Q: What does r2SCAN+rVV10 give for a C atom (in C2H5Al; bonded to 3 H and C) of reacted AlEt3 (split into C2H5Al (on W) and 2 × C2H5 (on W)) on pristine W(110) (0.88 nm⁻² coverage) (remark: other products may be lower)?
A: The C–H bond length is 1.09 Å, the interatomic distance between bonded C atoms is 1.53 Å and the vertical offset Δz from the highest non-H atom of the pre-adsorption surface is 4.6 Å.

Q: What does RPBE-D3//r2SCAN+rVV10 give for α-cristobalite SiO2(101) (4.9 single silanols per nm²) with adsorbed SbBr3 (not dissociated, surface concentration 0.61E14 cm-2) (remark: the same calculation in r2SCAN+rVV10 missed its lab check)?
A: The Ead (negative values indicate attraction to the surface) is -0.57 eV.

Task: estimate the r2SCAN + SOC result for SrPdAs (P63/mmc) (r2SCAN structure).
Answer: Sharvin conductance per unit area through the (0001) plane 0.107 ×10¹⁵ S/m², Sharvin conductance per unit area through the (10-10) plane 0.540 ×10¹⁵ S/m², Sharvin conductance per unit area through the (11-20) plane 0.560 ×10¹⁵ S/m² and Sharvin conductance per unit area through the (10-11) plane 0.505 ×10¹⁵ S/m²

Task: estimate the CCSD(T)//ωB97X-D3(BJ) result for the gas-phase negative-ion formation process PtBr + e⁻ → Br⁻ + Pt (remark: not checked against measurements; a ground state's spin is unsure).
Answer: thermodynamic energy threshold E_thr at 0 K -0.42 eV